Computed values

* trigonal YBiO2S (space group No. 156): DFT-r2SCAN calculated E_gap 2.79 eV
* triclinic C4H6N2O6 (space group No. 2): r2SCAN+rVV10 E(VB) − E(VB−1) 0.26 eV
* Eu2OI2 (space group Ibam): r2SCAN+rVV10 calculated E_gap 0.00 eV
* monoclinic La4Bi2SbTe (space group No. 10): r2SCAN+rVV10 maximum ρλ over the transport axes 35.6 ×10⁻¹⁶ Ω m²